DFT results

Calculations on the reaction dmap* → CH3N(CH3)CH2C(CH3)O* + H* on Al-terminated NiAl(100) (dmap: 1-dimethylamino-2-propoxide) with r²SCAN+rVV10//rev-vdW-DF2 (remark: the same calculation in rev-vdW-DF2 missed its lab check; the barrier may be too low, as DFT didn't follow the whole path) yield an activation energy (E_a) relative to the adsorbed reactant state of 1.00 eV.

With r²SCAN+rVV10, we obtain for the reaction Hf-N + HCl → Hf-Cl + H-N of one molecule with one Hf-N bond in amorphous Hf2Si2O5N2 (at one 2.06 Å bond picked for a low product, with the attacked Hf bonded to 5 O and 1 N, and the leaving N to 1 Si and 2 Hf at angles of 100° and 120° to the bond) (remark: a learned potential made the glass; other bonds change too; the molecule falls apart with no barrier; the attacked bond doesn't fully break; counted from a lower form of the glass) a ZPVE contribution to the reaction energy ΔE_r (w.r.t. the gas-phase reactant and guest-free glass) of 0.17 eV.